Calculated properties

HfSi2N4 (space group C2/c) by PET-MAD, harmonic, on a structure that the potential relaxed and DFT didn't => lowest optical phonon at Γ (negative if imaginary) by a learned potential 30 cm⁻¹, highest phonon at Γ without the LO shift by a learned potential 972 cm⁻¹, lowest phonon among the waves that double the cell (negative if imaginary) by a learned potential 10 cm⁻¹, most imaginary phonon (negative, or 0 if there is none) by a learned potential 0 cm⁻¹, top of the phonon spectrum by a learned potential 1020 cm⁻¹, mean phonon frequency by a learned potential 522 cm⁻¹
(0001)-oriented FeAlRh2O6 surface (space group R3) by r2SCAN+U => surface energy 1.32 J/m²